Simulation summary

Formula	System	Theory	Remark	Result
titanium–osmium neutral-atom pair in isolation	classical trajectories on the repulsive branch of the lowest potential curve found, at the stated c.m. energy	scalar-relativistic PBE0	not checked against measurements	momentum-transfer cross section (at 100 eV) 3.88 Å²; momentum-transfer cross section (at 300 eV) 2.60 Å²; momentum-transfer cross section (at 1000 eV) 1.51 Å²; momentum-transfer cross section (at 3000 eV) 0.814 Å²
iron–niobium neutral-atom pair in isolation	classical trajectories on the repulsive branch of the lowest potential curve found, at the stated c.m. energy	scalar-relativistic CCSD(T)	not checked against measurements; less sure, as one determinant describes the pair poorly	momentum-transfer cross section (at 100 eV) 3.50 Å²; momentum-transfer cross section (at 300 eV) 2.31 Å²; momentum-transfer cross section (at 1000 eV) 1.35 Å²; momentum-transfer cross section (at 3000 eV) 0.707 Å²
gallium–tungsten neutral-atom pair in isolation	classical trajectories on the repulsive branch of the lowest potential curve found, at the stated c.m. energy	scalar-relativistic CCSD(T)	not checked against measurements; less sure, as one determinant describes the pair poorly	momentum-transfer cross section (at 100 eV) 4.49 Å²
sodium–strontium neutral-atom pair in isolation	classical trajectories on the repulsive branch of the lowest potential curve found, at the stated c.m. energy	scalar-relativistic r²SCAN	not checked against measurements	momentum-transfer cross section (at 100 eV) 3.48 Å²; momentum-transfer cross section (at 300 eV) 1.90 Å²; momentum-transfer cross section (at 1000 eV) 0.935 Å²; momentum-transfer cross section (at 3000 eV) 0.423 Å²
an isolated pair of neutral H and Mo atoms	lowest electronic state found, classical scattering by the repulsive part of the potential, by centre-of-mass energy	scalar-relativistic ωB97M-V	not checked against measurements	momentum-transfer cross section (at 100 eV) 1.09 Å²; momentum-transfer cross section (at 300 eV) 0.512 Å²; momentum-transfer cross section (at 1000 eV) 0.172 Å²; momentum-transfer cross section (at 3000 eV) 0.0543 Å²
bromine–lead neutral-atom pair in isolation	classical trajectories on the repulsive branch of the lowest potential curve found, at the stated c.m. energy	scalar-relativistic LDA	not checked against measurements	momentum-transfer cross section (at 100 eV) 5.30 Å²; momentum-transfer cross section (at 300 eV) 3.41 Å²; momentum-transfer cross section (at 1000 eV) 1.95 Å²; momentum-transfer cross section (at 3000 eV) 1.06 Å²
beryllium–silver neutral-atom pair in isolation	classical trajectories on the repulsive branch of the lowest potential curve found, at the stated c.m. energy	scalar-relativistic CCSD(T)	not checked against measurements	momentum-transfer cross section (at 100 eV) 2.27 Å²; momentum-transfer cross section (at 300 eV) 1.26 Å²; momentum-transfer cross section (at 1000 eV) 0.554 Å²; momentum-transfer cross section (at 3000 eV) 0.233 Å²
an isolated pair of neutral C and Ne atoms	lowest electronic state found, classical scattering by the repulsive part of the potential, by centre-of-mass energy	scalar-relativistic r²SCAN	not checked against measurements	momentum-transfer cross section (at 100 eV) 1.35 Å²; momentum-transfer cross section (at 300 eV) 0.719 Å²; momentum-transfer cross section (at 1000 eV) 0.288 Å²; momentum-transfer cross section (at 3000 eV) 0.0954 Å²
isolated system of two neutral osmium atoms	classical trajectories on the repulsive branch of the lowest potential curve found, at the stated c.m. energy	scalar-relativistic r²SCAN	not checked against measurements	momentum-transfer cross section (at 100 eV) 5.12 Å²; momentum-transfer cross section (at 300 eV) 3.57 Å²; momentum-transfer cross section (at 1000 eV) 2.19 Å²; momentum-transfer cross section (at 3000 eV) 1.30 Å²
nitrogen–technetium neutral-atom pair in isolation	classical trajectories on the repulsive branch of the lowest potential curve found, at the stated c.m. energy	scalar-relativistic r²SCAN	not checked against measurements	momentum-transfer cross section (at 100 eV) 2.38 Å²; momentum-transfer cross section (at 300 eV) 1.50 Å²; momentum-transfer cross section (at 1000 eV) 0.745 Å²; momentum-transfer cross section (at 3000 eV) 0.332 Å²
an isolated pair of neutral Nb and Tc atoms	lowest electronic state found, classical scattering by the repulsive part of the potential, by centre-of-mass energy	scalar-relativistic ωB97M-V	not checked against measurements	momentum-transfer cross section (at 100 eV) 4.31 Å²; momentum-transfer cross section (at 300 eV) 2.95 Å²; momentum-transfer cross section (at 1000 eV) 1.74 Å²; momentum-transfer cross section (at 3000 eV) 0.916 Å²
an isolated pair of neutral Ga and Se atoms	lowest electronic state found, classical scattering by the repulsive part of the potential, by centre-of-mass energy	scalar-relativistic MP2	not checked against measurements	momentum-transfer cross section (at 100 eV) 3.77 Å²; momentum-transfer cross section (at 300 eV) 2.38 Å²
cadmium–gold neutral-atom pair in isolation	classical trajectories on the repulsive branch of the lowest potential curve found, at the stated c.m. energy	scalar-relativistic MP2	not checked against measurements	momentum-transfer cross section (at 100 eV) 5.73 Å²; momentum-transfer cross section (at 300 eV) 3.75 Å²
an isolated pair of neutral Nb and Bi atoms	lowest electronic state found, classical scattering by the repulsive part of the potential, by centre-of-mass energy	scalar-relativistic ωB97M-V	not checked against measurements	momentum-transfer cross section (at 100 eV) 5.90 Å²; momentum-transfer cross section (at 300 eV) 3.73 Å²; momentum-transfer cross section (at 1000 eV) 2.11 Å²; momentum-transfer cross section (at 3000 eV) 1.17 Å²
gallium–iodine neutral-atom pair in isolation	classical trajectories on the repulsive branch of the lowest potential curve found, at the stated c.m. energy	scalar-relativistic MP2	not checked against measurements	momentum-transfer cross section (at 100 eV) 4.65 Å²; momentum-transfer cross section (at 300 eV) 2.95 Å²
argon–yttrium neutral-atom pair in isolation	classical trajectories on the repulsive branch of the lowest potential curve found, at the stated c.m. energy	scalar-relativistic CCSD(T)	not checked against measurements	momentum-transfer cross section (at 100 eV) 4.43 Å²; momentum-transfer cross section (at 300 eV) 2.55 Å²; momentum-transfer cross section (at 1000 eV) 1.23 Å²; momentum-transfer cross section (at 3000 eV) 0.586 Å²
an isolated pair of neutral Co and I atoms	lowest electronic state found, classical scattering by the repulsive part of the potential, by centre-of-mass energy	scalar-relativistic r²SCAN	not checked against measurements	momentum-transfer cross section (at 100 eV) 4.37 Å²; momentum-transfer cross section (at 300 eV) 2.79 Å²; momentum-transfer cross section (at 1000 eV) 1.52 Å²; momentum-transfer cross section (at 3000 eV) 0.805 Å²
sulfur–gallium neutral-atom pair in isolation	classical trajectories on the repulsive branch of the lowest potential curve found, at the stated c.m. energy	scalar-relativistic LDA	not checked against measurements	momentum-transfer cross section (at 100 eV) 3.16 Å²; momentum-transfer cross section (at 300 eV) 1.86 Å²; momentum-transfer cross section (at 1000 eV) 0.976 Å²; momentum-transfer cross section (at 3000 eV) 0.462 Å²
barium–tantalum neutral-atom pair in isolation	classical trajectories on the repulsive branch of the lowest potential curve found, at the stated c.m. energy	scalar-relativistic PBE0	not checked against measurements	momentum-transfer cross section (at 100 eV) 5.81 Å²; momentum-transfer cross section (at 300 eV) 3.76 Å²; momentum-transfer cross section (at 1000 eV) 2.15 Å²; momentum-transfer cross section (at 3000 eV) 1.21 Å²
fluorine–technetium neutral-atom pair in isolation	classical trajectories on the repulsive branch of the lowest potential curve found, at the stated c.m. energy	scalar-relativistic Hartree-Fock	not checked against measurements	momentum-transfer cross section (at 100 eV) 2.72 Å²; momentum-transfer cross section (at 300 eV) 1.64 Å²; momentum-transfer cross section (at 1000 eV) 0.856 Å²; momentum-transfer cross section (at 3000 eV) 0.394 Å²
an isolated pair of neutral He and As atoms	lowest electronic state found, classical scattering by the repulsive part of the potential, by centre-of-mass energy	scalar-relativistic MP2	not checked against measurements	momentum-transfer cross section (at 100 eV) 1.37 Å²; momentum-transfer cross section (at 300 eV) 0.659 Å²; momentum-transfer cross section (at 1000 eV) 0.246 Å²; momentum-transfer cross section (at 3000 eV) 0.0892 Å²
gallium–arsenic neutral-atom pair in isolation	classical trajectories on the repulsive branch of the lowest potential curve found, at the stated c.m. energy	scalar-relativistic Hartree-Fock	not checked against measurements	momentum-transfer cross section (at 100 eV) 3.73 Å²; momentum-transfer cross section (at 300 eV) 2.35 Å²; momentum-transfer cross section (at 1000 eV) 1.33 Å²; momentum-transfer cross section (at 3000 eV) 0.679 Å²
fluorine–niobium neutral-atom pair in isolation	classical trajectories on the repulsive branch of the lowest potential curve found, at the stated c.m. energy	scalar-relativistic Hartree-Fock	not checked against measurements	momentum-transfer cross section (at 100 eV) 2.72 Å²; momentum-transfer cross section (at 300 eV) 1.66 Å²; momentum-transfer cross section (at 1000 eV) 0.849 Å²; momentum-transfer cross section (at 3000 eV) 0.384 Å²
isolated system of two neutral nickel atoms	classical trajectories on the repulsive branch of the lowest potential curve found, at the stated c.m. energy	scalar-relativistic MP2	not checked against measurements; less sure, as one determinant describes the pair poorly; far from CCSD(T), as second order isn't enough	momentum-transfer cross section (at 100 eV) 3.23 Å²; momentum-transfer cross section (at 300 eV) 2.04 Å²; momentum-transfer cross section (at 1000 eV) 1.08 Å²; momentum-transfer cross section (at 3000 eV) 0.573 Å²
barium–lutetium neutral-atom pair in isolation	classical trajectories on the repulsive branch of the lowest potential curve found, at the stated c.m. energy	scalar-relativistic r²SCAN	not checked against measurements	momentum-transfer cross section (at 100 eV) 5.80 Å²; momentum-transfer cross section (at 300 eV) 3.69 Å²; momentum-transfer cross section (at 1000 eV) 2.09 Å²; momentum-transfer cross section (at 3000 eV) 1.18 Å²
an isolated pair of neutral Ne and Sc atoms	lowest electronic state found, classical scattering by the repulsive part of the potential, by centre-of-mass energy	scalar-relativistic PBE0	not checked against measurements	momentum-transfer cross section (at 100 eV) 2.57 Å²; momentum-transfer cross section (at 300 eV) 1.37 Å²; momentum-transfer cross section (at 1000 eV) 0.654 Å²; momentum-transfer cross section (at 3000 eV) 0.271 Å²
sulfur–tellurium neutral-atom pair in isolation	classical trajectories on the repulsive branch of the lowest potential curve found, at the stated c.m. energy	scalar-relativistic ωB97M-V	not checked against measurements; the basis may hold a barely bound electron too tightly	momentum-transfer cross section (at 3000 eV) 0.645 Å²
beryllium–indium neutral-atom pair in isolation	classical trajectories on the repulsive branch of the lowest potential curve found, at the stated c.m. energy	scalar-relativistic MP2	not checked against measurements	momentum-transfer cross section (at 100 eV) 2.41 Å²; momentum-transfer cross section (at 300 eV) 1.33 Å²; momentum-transfer cross section (at 1000 eV) 0.579 Å²; momentum-transfer cross section (at 3000 eV) 0.241 Å²
an isolated pair of neutral V and Ni atoms	lowest electronic state found, classical scattering by the repulsive part of the potential, by centre-of-mass energy	scalar-relativistic LDA	not checked against measurements	momentum-transfer cross section (at 100 eV) 2.95 Å²; momentum-transfer cross section (at 300 eV) 1.86 Å²; momentum-transfer cross section (at 1000 eV) 1.01 Å²; momentum-transfer cross section (at 3000 eV) 0.529 Å²
an isolated pair of neutral Ge and Br atoms	lowest electronic state found, classical scattering by the repulsive part of the potential, by centre-of-mass energy	scalar-relativistic ωB97M-V	not checked against measurements	momentum-transfer cross section (at 100 eV) 4.09 Å²; momentum-transfer cross section (at 300 eV) 2.50 Å²; momentum-transfer cross section (at 1000 eV) 1.39 Å²; momentum-transfer cross section (at 3000 eV) 0.723 Å²
germanium–indium neutral-atom pair in isolation	classical trajectories on the repulsive branch of the lowest potential curve found, at the stated c.m. energy	scalar-relativistic Hartree-Fock	not checked against measurements; the basis may hold a barely bound electron too tightly	momentum-transfer cross section (at 3000 eV) 0.846 Å²
selenium–cadmium neutral-atom pair in isolation	classical trajectories on the repulsive branch of the lowest potential curve found, at the stated c.m. energy	scalar-relativistic PBE0	not checked against measurements	momentum-transfer cross section (at 100 eV) 4.57 Å²; momentum-transfer cross section (at 300 eV) 2.96 Å²; momentum-transfer cross section (at 1000 eV) 1.67 Å²; momentum-transfer cross section (at 3000 eV) 0.869 Å²